First-principles data

At the rev-vdW-DF2 level, NO on the (110) surface of molybdenum precovered with 1.7 C6H6 species per nm² (lateral cell area: 1.75 nm²) (remark: this method missed its lab check on clean surfaces; the clean surface's cell may differ in width) shows an adsorption energy difference from the bare surface (positive if weaker) of -0.14 eV.

According to r2SCAN ΔSCF on r2SCAN+rVV10 geometries, a surface Ti atom (bonded to 5 O, and to O of the adsorbate; 1.5 Å below the adsorbate-free surface's top heavy atom) beside the adsorbed product of the step O-TiBr3* + H2O → O-TiBr2(OH)* + HBr (earlier: TiBr4 binds at O-H and loses Br as HBr) on (001)-oriented anatase TiO2 after surface hydroxylation (4.7 × 10¹⁴ terminal OH groups/cm²) (adsorbed at an areal density of 0.78/nm²) (remark: its lab check passed, but had no case like this; the real surface's full reconstruction is left out; the product may have lower forms; less sure, as electrons probably drifted into a level that the hole pulls down; less sure for a transition metal in a compound) has a titanium 2p3/2 core-electron binding energy shift (ΔCEBE) from the same level in the substrate of 0.07 eV and a final-state contribution to the Ti 2p3/2 core-level shift relative to the substrate peak of 0.09 eV.

At the DFT (PBEsol) level, 6-atom Sb cluster on the Rh(111) surface (lowest-lying isomer found, unreacted with the support) (remark: the same calculation in r2SCAN+rVV10 missed its lab check; a larger cell may hold a lower, longer shape) shows an energy per atom to break the cluster up completely into isolated adatoms on the surface of -0.12 eV, a reaction energy for cluster(N) → cluster(N−1) + isolated adatom, all adsorbed of -0.45 eV, an energy released per atom on forming the adsorbed cluster from free gas-phase atoms (positive if exothermic) of 4.89 eV, an energy to split into supported clusters of 4 and 2 atoms of -0.59 eV and an energy to split into supported clusters of 3 and 3 atoms of -0.67 eV.

At the HSE06+D3(BJ)//r2SCAN+rVV10 level, a 6-atom Sn cluster on Si(111), with one H on each top Si atom (lowest form found, unreacted with the surface) (remark: the same calculation in r2SCAN+rVV10 missed its lab check; the intact adatom is only metastable) shows an energy per atom to break the cluster up completely into isolated adatoms on the surface of 1.85 eV.

At the G0W0@ωB97X-D3(BJ)//ωB97X-D3(BJ) level, gaseous MgCp2 (name: bis(cyclopentadienyl)magnesium) shows a vertical ionization energy from occupied level 1 (counted from the HOMO, degenerate levels as one) of 8.3 eV.

At the HSE06 on r2SCAN geometries level, an O atom (bonded to 3 Ga at 1.85 to 1.88 Å) (the lower in coupling of 2 such) in amorphous Ga2O3 (defect-free, quenched sample 8) (remark: such values missed their lab check; a learned potential made the glass) shows a ¹⁷O C_Q of 5.10 MHz.

At the binary-encounter-Bethe (BEB) theory on G0W0 levels//ωB97X-D3(BJ) level, gaseous GaMe(hfac) (name: (hexafluoroacetylacetonato)(methyl)gallium) (remark: not checked against measurements) shows an energy of the electron-impact ionisation cross-section maximum of 100 eV.

According to hybrid DFT (HSE06), substitutional Ge on the Si site next to the Na interstitial in low quartz (SiO2) (net magnetization 1 μB (q = 0), 0 μB (q = -1), metastable geometry for q = -1) (remark: one charge is never the lowest (negative U); such energies were too low in their lab check) has an E_em for electron capture at q = 0 (vertical, if radiative) of 0.56 eV, a vertical absorption energy for exciting an electron from the defect at charge -1 to the conduction band of 4.21 eV, a vertical emission energy for radiative capture of a hole by the defect in charge state -1 of 3.61 eV and a vertical absorption energy for exciting a valence band electron to the defect at charge 0 of 7.27 eV.

According to PBEsol on rescaled r2SCAN geometries, B bound to a monovacancy in Hf (P6_3/mmc, #194) (B neighboring 6 Hf, incl. vacancy formation, μ_B from B2H6 with H2 as product) (remark: not checked against measurements; a site further from the vacancy may bind it more) has a heat of solution without zero-point correction of 2.06 eV and an energy of solution corrected for zero-point vibrations using r2SCAN frequencies of 1.74 eV.

At the DFT (r2SCAN) level, magnesium at the Σ9 (221)[1-10] symmetric tilt grain boundary in fcc iridium (A = 0.89 nm² per solute) (remark: only its sign was checked against measurements) shows a Rice-Wang change in work of separation per solute atom, solute at its most stable site on either fracture surface (negative if embrittling) of -1.02 eV and a Δ(2γ_int), solute at its most stable site on either fracture surface of -0.18 J/m².

At the ωB97M-V/SMD//B3LYP-D4 with no outer waters level, [Cu(NH2OH)3(H2O)3]²⁺ in aqueous solution (octahedral, doublet, ligand bound by 1 O on N and 2 amine N, protonated at O on N ×2 and amine N; ligand, in any protonation state: hydroxylamine) shows a Wiberg bond order from Cu to the ligand's O on N of 0.23, a Wiberg bond order of the Cu–N(amine) bond of 0.24, a lowest Cu–OH2 Wiberg bond index of 0.05 and a maximum Cu–OH₂ Wiberg bond index of 0.15.

At the LDA on r2SCAN+rVV10 geometries level, a free-standing (100) film of 6 cation layers cut from polar orthorhombic (Pca21) Hf0.5Zr0.5O2 (polar axis c, Hf and Zr in alternate planes, 1×2 cell, bare, doped with 1 Ta for Hf and 1 N for O per 51 Å² cell, dopants in the outermost cation layer at the face with the lower vacuum level before doping) (remark: the same calculation in r2SCAN+rVV10 missed its lab check; the doped film is only metastable; the doped film is only metastable with the dopants in the middle) shows a tantalum segregation energy relative to the mid-slab position, negative values favorable of -0.675 eV per Ta.

At the DD-r2SCAN level, O on F's site in CaF2 (Fm-3m) (net spin 1 μB at charge 0 and 0 μB at charge -1) (remark: such barriers missed their lab check, and real ones can be far lower) shows a classical barrier for electron capture at charge state 0 (configuration-coordinate diagram) of 1.74 eV.

At the r2SCAN+rVV10 level, an antipolar Pbca ZrO2 (001) slab in vacuum (6 cation layers) (indexed on a 10.1 × 5.3 × 5.1 Å cell, clean surfaces, 1 Ti substituting for Zr per 53 Å² cell, dopants in the subsurface cation layer) (remark: not checked against measurements; includes a lasting rearrangement of the host) shows an energy to dissolve rutile TiO2 in the host and precipitate monoclinic ZrO2 of 0.310 eV per Ti and a change in E_vac(dopant side) − E_vac(far side) due to doping of 0.71 eV.

At the ωB97X-D3(BJ) level, the vapor-phase conversion of MoO2I2 and BCl3 into MoO2ClI and BCl2I by exchange of ligands shows a S(TS) − ΣS(isolated starting reactants) at 298 K and 1 bar for step 1 of 2 on the singlet path of -172.7 J/(mol K) and a zero-point energy contribution to the transition-state enthalpy relative to the separated reactants (singlet pathway, step 1 of 2) of 0.5 kJ mol⁻¹.

At the r2SCAN+rVV10 level, a surface Ge atom (bonded to 3 Ge, and to Si of the adsorbate; 0.4 Å below the adsorbate-free surface's top heavy atom) beside the adsorbed product of the step SiH2(NEt2)2 → SiH2(NEt2)* + NEt2* on p(2×2) asymmetric-dimer reconstruction of clean Ge(100) (adsorbed at an areal density of 0.78/nm²) (remark: the product may have lower forms) shows a Ge-Ge bond length (min) of 2.47 Å, a longest Ge–Ge bond length of 2.50 Å and a surface–adsorbate Ge–Si bond length of 2.41 Å.